Calculated properties

hybrid DFT (HSE06) predicts that an Ag interstitial defect (Ag_{i}) in zinc-blende GeSi in F-43m (remark: a lower state may be missing; a less sure level; may be too deep; less sure for a partly filled d or f shell; this method missed its lab check) has an E(+/0) - E_VBM of 1.06 eV and an E_CBM - E(+/0) of 0.03 eV.

hybrid DFT (HSE06) predicts that Ta on Si's site in 4H-SiC in P63mc (in its lowest form at each charge) (remark: not checked against measurements) has an E(0/−) - E_VBM of 3.10 eV, a shift per unit pressure of the (0/-1) defect level measured from the valence band edge, ET − EV of 5 meV/GPa and a pressure coefficient of the energy separation from the (0/-1) level up to the CBM of -3 meV/GPa.

DD-r2SCAN predicts that Au at a substitutional site (Au_{Ge}) in diamond-cubic Ge in Fd-3m (net magnetization 0 μB (q = -1), 1 μB (q = -2)) (remark: the spin is unsure) has an E(−/2−) - E_VBM of 0.60 eV and an E_CBM - E(−/2−) of 0.11 eV. Experiment gives Ge (Fd-3m) a defect level above the valence band of 0.15 eV (for Au, acceptor, second Au level) and a defect level below the conduction band of 40 meV (for Au, acceptor, Au2- level).

hybrid DFT (HSE06) predicts that Sn replacing Mo (Sn_{Mo}) in 2H-MoSe2 has an E(0/−) - E_VBM of 0.52 eV, an E_CBM - E(0/−) of 0.90 eV, an E(−/2−) - E_VBM of 1.01 eV and an E_CBM - E(−/2−) of 0.40 eV.

hybrid DFT (HSE06) predicts that Sb_S in free-standing monolayer 2H-WS2 (remark: such values missed their lab check) has an E(+/0) - E_VBM of -0.10 eV, an E_CBM - E(+/0) of 2.46 eV, a vacuum-referenced (+1/0) charge transition level of -6.21 eV, an E(0/−) - E_VBM of 0.90 eV, an E_CBM - E(0/−) of 1.47 eV and a vacuum-referenced (0/-1) charge transition level of -5.22 eV.

DFT (r2SCAN) predicts that P replacing Si neighboring interstitial O (P_{Si}–O_{i}) in alpha-quartz SiO2 (minimum-energy configuration at every charge state) (remark: not checked against measurements) has an E(0/−) - E_VBM of 2.47 eV, a shift per unit pressure of the (0/-1) defect level measured from the valence band edge, ET − EV of 79 meV/GPa and a pressure coefficient of the energy separation from the (0/-1) level up to the CBM of 14 meV/GPa.

G₀W₀@r2SCAN + r2SCAN+rVV10 relaxation energies gives Y on Mo's site in 2H-MoS2 in P63/mmc (remark: a charge may not be stable; less sure for a partly filled d or f shell; a doubtful quasiparticle; not converged with the cell's size; not checked against measurements) an E(2−/3−) - E_VBM of 1.49 eV.

G₀W₀@r2SCAN + r2SCAN relaxation energies gives a Cr interstitial defect (Cr_{i}) in B-Ta2O5 in C2/c (remark: a lower state may be missing; less sure for a partly filled d or f shell; an unsure finite-size correction; the carriers may be the host's own; a charge may not be stable; the host's gap is unsure; not converged with the cell's size; not checked against measurements) an E(6+/5+) - E_VBM of 0.45 eV.

hybrid DFT (HSE06) predicts that Mo replacing Al (Mo_{Al}) in zinc-blende AlP (remark: less sure for a partly filled d or f shell) has an E(+/0) - E_VBM of 1.46 eV, an E_CBM - E(+/0) of 0.83 eV, an E(0/−) - E_VBM of 2.08 eV and an E_CBM - E(0/−) of 0.20 eV.

DD-RSH-CAM predicts that a Ti interstitial defect (Ti_{i}) in As2Se3 in C2/m (remark: a lower state may be missing; the guest may have taken a host atom's site; less sure for a partly filled d or f shell; a charge may not be stable; this method missed its lab check) has an E(4+/3+) - E_VBM of 0.04 eV and an E_CBM - E(4+/3+) of 0.90 eV.

r2SCAN+rVV10 predicts that Ga on Se's site in free-standing monolayer 2H-WSe2 (remark: such values missed their lab check) has an E(−/2−) - E_VBM of 2.33 eV, an E_CBM - E(−/2−) of -0.62 eV and a vacuum-referenced (-1/-2) charge transition level of -3.02 eV.

rev-vdW-DF2 predicts that interstitial Hf inside the layer in free-standing monolayer 1T-HfSe2 (remark: a shallow level, mostly set by the cell's size; depends on the cell's size; the same atoms are lower as another defect; such values missed their lab check) has an E(+/0) - E_VBM of 0.40 eV, an E_CBM - E(+/0) of 0.17 eV and a vacuum-referenced (+1/0) charge transition level of -5.29 eV.

hybrid DFT (HSE06) predicts that a Ta interstitial defect (Ta_{i}) in ζ-Nb2O5 (remark: a lower state may be missing; spin-orbit coupling matters here, and is left out; less sure for a partly filled d or f shell; a charge may not be stable; the host's gap is unsure; the guest may have taken a host atom's site; this method missed its lab check) has an E(3+/2+) - E_VBM of 3.53 eV and an E_CBM - E(3+/2+) of 0.64 eV.

DD-r2SCAN gives Hf replacing In neighboring interstitial O (Hf_{In}–O_{i}) in InGaZnO4 in P2/m (ordered cation arrangement, most stable geometry at each charge q) (remark: not checked against measurements) an E(2+/+) - E_VBM of 1.00 eV, a shift per unit pressure of the (+2/+1) defect level measured from the valence band edge, ET − EV of -30 meV/GPa and a pressure coefficient of the energy separation from the (+2/+1) level up to the CBM of 53 meV/GPa.

hybrid DFT (HSE06) predicts that a Cr interstitial defect (Cr_{i}) in GeSi3 in P-4m2 (alloy with an ordered atomic arrangement) (remark: a lower state may be missing; a less sure level; may be too deep; less sure for a partly filled d or f shell; this method missed its lab check) has an E(+/0) - E_VBM of 0.91 eV and an E_CBM - E(+/0) of 0.01 eV.

rev-vdW-DF2 gives Re on W's site in free-standing monolayer WSSe (Janus 2H) (remark: such values missed their lab check) an E(+/0) - E_VBM of 1.11 eV, an E_CBM - E(+/0) of 0.64 eV, a vacuum-referenced (+1/0) charge transition level of -4.53 eV, an E(0/−) - E_VBM of 1.81 eV, an E_CBM - E(0/−) of -0.06 eV and a vacuum-referenced (0/-1) charge transition level of -3.83 eV.

G₀W₀@r2SCAN + r2SCAN relaxation energies gives a Cl interstitial defect (Cl_{i}) in diamond (C) (remark: a lower state may be missing; the host's gap may be too narrow; not converged with the cell's size; not checked against measurements) an E(+/0) - E_VBM of 2.29 eV and an E(0/−) - E_VBM of 3.36 eV.

hybrid DFT (HSE06) gives Ni_Hf in free-standing monolayer 1T-HfS2 (remark: the defect holds the carrier little better than the perfect sheet does; such values missed their lab check) an E(2+/+) - E_VBM of -0.33 eV, an E_CBM - E(2+/+) of 2.51 eV and a vacuum-referenced (+2/+1) charge transition level of -7.38 eV.

DD-RSH-CAM gives interstitial Ta in BN in F-43m (remark: a lower state may be missing; not converged with the cell's size; spin-orbit coupling matters here, and is left out; less sure for a partly filled d or f shell; the guest may have taken a host atom's site; this method missed its lab check) an E(3+/+) - E_VBM of 2.31 eV, an E_CBM - E(3+/+) of 4.23 eV, an E(+/−) - E_VBM of 4.55 eV and an E_CBM - E(+/−) of 1.99 eV.

hybrid DFT (HSE06) gives N replacing O (N_{O}) in alpha-Al2O3 in R-3c (remark: an unsure finite-size correction; the host's gap may be too narrow; not checked against measurements) an E(5+/4+) - E_VBM of 1.11 eV and an E_CBM - E(5+/4+) of 7.00 eV.

r2SCAN with HSE06 band edges predicts that a Cu interstitial defect (Cu_{i}) in rhombohedral BaTiO3 (remark: a lower state may be missing; less sure for a partly filled d or f shell; the host's gap is unsure) has an E(3+/2+) - E_VBM of 1.39 eV, an E_CBM - E(3+/2+) of 2.57 eV, an E(2+/+) - E_VBM of 2.59 eV and an E_CBM - E(2+/+) of 1.37 eV.

r2SCAN with HSE06 band edges + a polaron self-interaction correction gives Na on Sc's site in ScAl7N8 in Cm (an ordered alloy) (remark: the host's gap may be too narrow) an E(−/2−) - E_VBM of 2.43 eV and an E_CBM - E(−/2−) of 2.92 eV.

DD-r2SCAN predicts that Os replacing Si (Os_{Si}) in β-Si3N4 in P63/m (minimum-energy configuration at every charge state) (remark: not checked against measurements) has an E(0/−) - E_VBM of 3.96 eV, a shift per unit pressure of the (0/-1) defect level measured from the valence band edge, ET − EV of 6 meV/GPa and a pressure coefficient of the energy separation from the (0/-1) level up to the CBM of 8 meV/GPa.

DD-r2SCAN predicts that Mn replacing Hf (Mn_{Hf}) in HfSiO4 in I41/amd (minimum-energy configuration at every charge state) (remark: not checked against measurements) has an E(−/2−) - E_VBM of 3.58 eV, a shift per unit pressure of the (-1/-2) defect level measured from the valence band edge, ET − EV of 58 meV/GPa and a pressure coefficient of the energy separation from the (-1/-2) level up to the CBM of -34 meV/GPa.

r2SCAN with HSE06 band edges + a hydrogenic model with r2SCAN's band mass predicts that Cl replacing Se (Cl_{Se}) in zinc-blende ZnSe (remark: the host's gap may be too narrow; this method missed its lab check) has an E(+/0) - E_VBM of 2.40 eV and an E_CBM - E(+/0) of 0.02 eV. Measurements on ZnSe (F-43m) find a defect level below the conduction band of 26.9 meV (for Cl, donor, Se site) and a defect level below the conduction band of 26.9 meV (for Cl, donor).

r2SCAN+rVV10 + spin-orbit coupling gives P_Sn in free-standing monolayer 1T-SnS2 (remark: such values missed their lab check) an E(0/−) - E_VBM of 1.59 eV, an E_CBM - E(0/−) of 0.36 eV and a vacuum-referenced (0/-1) charge transition level of -5.52 eV.

rev-vdW-DF2 gives Si on an outer site of N in free-standing monolayer WSi2N4 (remark: a shallow level, mostly set by the cell's size; depends on the cell's size; such values missed their lab check) an E(0/−) - E_VBM of 0.38 eV, an E_CBM - E(0/−) of 1.70 eV and a vacuum-referenced (0/-1) charge transition level of -4.97 eV.

G₀W₀@r2SCAN + r2SCAN relaxation energies gives Te at a substitutional site (Te_{Si}) in diamond cubic Si (remark: not converged with the cell's size; not checked against measurements) an E(2+/+) - E_VBM of 0.75 eV. Experimentally, Si (Fd-3m) has a defect level above the valence band of 0.73 eV (for Te, double donor, Te+/Te2+ (A-center), optical threshold, approximate, photo-ESR).

r2SCAN with HSE06 band edges + a hydrogenic model with r2SCAN's band mass predicts that F replacing O (F_{O}) in cubic SrTiO3 in Pm-3m (remark: the host's gap is unsure; this method missed its lab check) has an E(+/0) - E_VBM of 3.33 eV and an E_CBM - E(+/0) of 0.00 eV.

r2SCAN with HSE06 band edges predicts that Si replacing Y (Si_{Y}) in YAG (Y3Al5O12) (remark: a charge may not be stable; the host's gap may be too narrow; this method missed its lab check) has an E(+/0) - E_VBM of 4.56 eV, an E_CBM - E(+/0) of 1.70 eV, an E(0/−) - E_VBM of 4.74 eV and an E_CBM - E(0/−) of 1.51 eV.

HSE06 + a hydrogenic model with r2SCAN's band mass predicts that P replacing Sn (P_{Sn}) in cassiterite (SnO2) (remark: the host's gap may be too narrow; this method missed its lab check) has an E(+/0) - E_VBM of 2.84 eV and an E_CBM - E(+/0) of 0.03 eV.

DD-r2SCAN gives N replacing O neighboring Si replacing Hf (N_{O}–Si_{Hf}) in HfZrO4 in Pc (ordered alloy, ground-state structure in each charge state) (remark: its two charges lie on unlike sites or axes; not checked against measurements) an E(3+/2+) - E_VBM of 2.35 eV, a shift per unit pressure of the (+3/+2) defect level measured from the valence band edge, ET − EV of 27 meV/GPa and a pressure coefficient of the energy separation from the (+3/+2) level up to the CBM of -13 meV/GPa.